Formula	Space group	Case	Theory	Ionization energy [eV]	observed
half-Heusler TiCoAs	F-43m	(110) surface, ending in TiCoAs over TiCoAs, from the bulk band edges	HSE06	4.57	-
Al8O18B4	C2/m	(101) face, terminated by 2 O, with O, half a plane of Al2O2B4, Al and 2 O beneath, from the bulk band edges	HSE06	8.93	-
HfSr2GeO6	P4/mmm	(001) face, HfO2-terminated, with SrO beneath, from the bulk band edges	r2SCAN	5.37	-
Ba3Sb4	Fdd2	(101) face, Sb-terminated, with Sb and 2 Ba beneath, from the bulk band edges	r²SCAN+rVV10	3.74	-
Mn5O8	C2/m	(100) face, Mn-terminated, with 4 O beneath, from the bulk band edges	HSE06	5.27	-
ordered Ca3Sb1.5P0.5	P2_1/c	(010) face, Ca-terminated, with Ca and CaSb beneath, from the bulk band edges	r²SCAN+rVV10	3.07	-
Nb2O5	P1	(010) surface, ending in O (out of NbO) over Nb (out of NbO2), 2 O (out of NbO2), Nb (out of NbO) and 2 O, from the bulk band edges	r2SCAN	6.33	Nb2O5 (phase not stated): ionisation energy = 7.79 eV
CrFe2Si	Fm-3m	(110) face, CrFe2Si-terminated, with CrFe2Si beneath, from the bulk band edges	r2SCAN	4.89	-
CaLaAl3O7	P21	(001) surface, ending in O over LaAlO, from the bulk band edges	HSE06	7.89	-
RuYCaSrO6	Pc	(010) face, O-terminated, with O and Sr beneath, from the bulk band edges	HSE06	6.37	-
FeCa6N5	P6_3/mcm	(10-12) face, Ca-terminated, with N, Ca, N, Ca and N beneath, from the bulk band edges	HSE06	2.34	-
FeS6F2	P-1	(001) surface, ending in F over Fe, from the bulk band edges	r²SCAN+rVV10	5.41	-
ZnCaSi2O6 clinopyroxene	-	(11-1) face, Si-terminated, with 2 O beneath, from the bulk band edges	HSE06	7.86	-
C2H6KN4O4P	Fdd2	(010) face, terminated by H (out of NH), with NH (out of NH2), CO, O, H (out of NH2), NH, KP, N (out of NH) and NH2 beneath, from the bulk band edges	r²SCAN+rVV10	6.00	-
ordered Mg0.5Zn0.5O	Pna2_1	(100) face, MgZnO2-terminated, with MgZnO2 beneath, from the bulk band edges	HSE06	6.88	-
Sr6ZrO8	Fm-3m	(210) surface, ending in O over 2 Sr (out of Sr2ZrO2) and O, from the bulk band edges	r2SCAN	4.16	-